Calculated properties

Within DFT (r2SCAN), AlIn3N3Sb in P3m1 (at the lattice parameters of In3AlN3As) is found to have an average nearest-neighbor distance ⟨dNN⟩ of 2.108 Å and a mean Sb-site bond distance (CN = 4) of 2.583 Å.
Within DFT (r2SCAN), Cs3FrBr4 in Cmmm (-2.25% biaxial strain parallel to (010), zero out-of-plane strain) is found to have an average nearest-neighbor distance ⟨dNN⟩ of 3.587 Å, a shortest Fr–neighbor distance in the first coordination shell of 3.628 Å and a d_max from Fr to its first coordination shell of 3.709 Å.
BaCu3O4 in Cmmm (+4.5% uniaxial strain along [001], other dimensions held) was studied in DFT (r2SCAN), where its average nearest-neighbor distance ⟨dNN⟩ equals 2.041 Å and its d_max from Cu to its first coordination shell equals 1.937 Å.
Within DFT (r2SCAN), B2 AlPd (shear strain of +3.38% between the [110] and [001] directions) is found to have an average nearest-neighbor distance ⟨dNN⟩ of 2.601 Å, a shortest Pd–neighbor distance in the first coordination shell of 2.601 Å and a d_max from Pd to its first coordination shell of 2.685 Å.
Within DFT (r2SCAN), Sn2CdPbSe4 in Pmmm (shear strain of +3.38% between the [100] and [010] directions) is found to have an average nearest-neighbor distance ⟨dNN⟩ of 2.926 Å, a shortest Sn–neighbor distance in the first coordination shell of 2.944 Å and a d_max from Sn to its first coordination shell of 3.021 Å.
CaLi4N2 in I41/amd (at the lattice parameters of Li4SrN2) was studied in DFT (PBEsol), where its average nearest-neighbor distance ⟨dNN⟩ equals 2.061 Å and its mean Ca-site bond distance (CN = 6) equals 2.610 Å.
Within DFT (r2SCAN), MgYSn2 in P4/mmm (+2.25% shear strain between [001] and [110]) is found to have an average nearest-neighbor distance ⟨dNN⟩ of 3.201 Å, a shortest Sn–neighbor distance in the first coordination shell of 3.201 Å and a d_max from Sn to its first coordination shell of 3.362 Å.
InSb3Se4Te2 in R3m (at the lattice parameters of BiSb3Se4Te2) was studied in r²SCAN+rVV10, where its average nearest-neighbor distance ⟨dNN⟩ equals 2.858 Å and its mean In-site bond distance (CN = 6) equals 2.914 Å.
Within r²SCAN+D3(BJ), GeSiC2 in P-6m2 (uniaxial [11-20] strain of +1%, laterally clamped) is found to have an average nearest-neighbor distance ⟨dNN⟩ of 1.822 Å, a shortest Si–neighbor distance in the first coordination shell of 1.822 Å and a d_max from Si to its first coordination shell of 1.828 Å.
Y2SiSe in P4/mmm (at the lattice parameters of Sc2SiSe) was studied in DFT (r2SCAN), where its average nearest-neighbor distance ⟨dNN⟩ equals 2.724 Å and its mean Y-site bond distance (CN = 6) equals 2.733 Å.
CsCl-type CoSi in Pm-3m (-2.25% biaxial strain in the (001) plane, other dimensions held) was studied in DFT (r2SCAN), where its average nearest-neighbor distance ⟨dNN⟩ equals 2.357 Å, its shortest Co–neighbor distance in the first coordination shell equals 2.357 Å and its d_max from Co to its first coordination shell equals 2.357 Å.
Within DFT (r2SCAN), Zn2Hg3Mg3O8 in P4mm (at the lattice parameters of Mg3Cd3Zn2O8) is found to have an average nearest-neighbor distance ⟨dNN⟩ of 2.054 Å and a mean Hg-site bond distance (CN = 6) of 2.324 Å.
Within DFT (r2SCAN), zircon-type ZrSiO4 (+2% biaxial strain parallel to (110), zero out-of-plane strain) is found to have an average nearest-neighbor distance ⟨dNN⟩ of 1.729 Å, a shortest O–neighbor distance in the first coordination shell of 1.642 Å and a d_max from O to its first coordination shell of 1.642 Å.
GdCuOSe in P4/nmm (+2.25% uniaxial strain along [100], other dimensions held) was studied in DFT (PBEsol), where its average nearest-neighbor distance ⟨dNN⟩ equals 2.368 Å, its shortest Se–neighbor distance in the first coordination shell equals 2.481 Å and its d_max from Se to its first coordination shell equals 2.494 Å.
CsCaSCl in R3m (at the lattice parameters of CaTlSCl) was studied in r²SCAN+rVV10, where its average nearest-neighbor distance ⟨dNN⟩ equals 2.878 Å and its mean Cs-site bond distance (CN = 3) equals 3.270 Å.
Within DFT (PBEsol), Cd3SnSTe3 in Pm (at the lattice parameters of SnGe3STe3) is found to have an average nearest-neighbor distance ⟨dNN⟩ of 2.801 Å and an average Cd-site bond length (first coordination sphere) of 2.888 Å.
Within DFT (r2SCAN), zincblende CdSe (uniaxial [111] strain of -2.4%, laterally clamped) is found to have an average nearest-neighbor distance ⟨dNN⟩ of 2.633 Å, a shortest Se–neighbor distance in the first coordination shell of 2.633 Å and a d_max from Se to its first coordination shell of 2.639 Å.
SnCo in P21/m (at the lattice parameters of AuSn) was studied in DFT (r2SCAN), where its average nearest-neighbor distance ⟨dNN⟩ equals 2.558 Å and its mean Co-site bond distance (CN = 8) equals 2.782 Å.
Within DFT (r2SCAN), RbBa2TaO5 in Immm (+1.6% biaxial strain in the (010) plane, other dimensions held) is found to have an average nearest-neighbor distance ⟨dNN⟩ of 2.299 Å, a shortest Ba–neighbor distance in the first coordination shell of 2.706 Å and a d_max from Ba to its first coordination shell of 2.771 Å.
AlGa4BAs6 in P3m1 (at the lattice parameters of Ga4AlBP6) was studied in DFT (r2SCAN), where its average nearest-neighbor distance ⟨dNN⟩ equals 2.269 Å and its average As-site bond length (first coordination sphere) equals 2.305 Å.
NaScSSe in R3m (at the lattice parameters of ScAgSSe) was studied in DFT (r2SCAN), where its average nearest-neighbor distance ⟨dNN⟩ equals 2.574 Å and its mean Na-site bond distance (CN = 4) equals 2.701 Å.
GaSc6N7 in I4/mmm (at the lattice parameters of Sc6InN7) was studied in hybrid DFT (HSE06), where its average nearest-neighbor distance ⟨dNN⟩ equals 2.216 Å and its mean Ga-site bond distance (CN = 6) equals 2.226 Å.
HgTe in F-43m (+1.5% biaxial strain parallel to (110), zero out-of-plane strain) was studied in DFT (r2SCAN), where its average nearest-neighbor distance ⟨dNN⟩ equals 2.873 Å, its shortest Hg–neighbor distance in the first coordination shell equals 2.873 Å and its d_max from Hg to its first coordination shell equals 2.878 Å.
Within DFT (r2SCAN), SnCo2Mn in Fm-3m (shear strain of +1.12% between the [110] and [001] directions) is found to have an average nearest-neighbor distance ⟨dNN⟩ of 2.562 Å, a shortest Co–neighbor distance in the first coordination shell of 2.561 Å and a d_max from Co to its first coordination shell of 2.594 Å.